First-principles data

Crystal, Symmetry, Case, lab value, Theory, Remark, Result
Zr4Ru2N, Fd-3m, "neutral Zr vacancy (6-fold site), 28-atom cell", -, DFT-PBEsol, -, calculated E_gap (HOMO-LUMO) 0.000 eV
HfO2, P42/nmc, "(100) surface, 7.2 Å film", -, HSE06@PBE, -, ionization potential (IP) 7.1 eV
β-MoSi₂, P6₂22, "neutral molybdenum vacancy (V_Mo), molybdenum-rich, 27 atoms/cell", -, DFT-PBEsol, -, formation energy 3.2 eV
Mg₃SiGe₂N₆, P31m, -, -, DFT-PBE, -, mean atomic volume 12 Å³/atom
Pt₂Ag₂MgPb, Imm2, -, -, DFT (LDA), -, DOS near EF (about ±0.4 eV) 0.379 states/eV per atom; ΔE_mix vs. Imma PtAgPb and Imma PtAgMg -9.522 meV/atom
SiO2, P6222, -, "SiO2 (quartz, P3121): formation enthalpy -914.4 kJ/mol (298 K)", PBE+D3, -, E_f -2.7 eV/atom
CaH₂O₂, P3̄m1, "two-dimensional structure, 4 monolayers", -, PBE+D3(BJ), -, energy of cleavage 0.5 J/m^2
SrZn₂As₂, P3̄m1, "(112̄0) facet, 6.4 Å thick film", -, DFT-PBE, -, calculated E_gap 0.5 eV
HfZrN2, P-6m2, -, -, PET-MAD-S 1.6 (machine-learned potential), -, mean atomic volume 12 Å³/atom
In₃GaSe₄, Pm, -, -, PBE+D3, doubtful: it includes the strain energy of another functional's geometry, E_f -0.5 eV/atom
TiNbSi₄, F222, "(110) facet, 6.2 Å thick film", -, DFT-r2SCAN, -, surface energy 2.5 J/m^2
tellurobismuthite (Bi₂Te₃), -, "two-dimensional structure, 1-layer slab", bulk Bi2Te3 (R-3m): smallest direct gap 0.18 eV, PBE+D3(BJ), -, calculated minimum vertical band gap 1.288 eV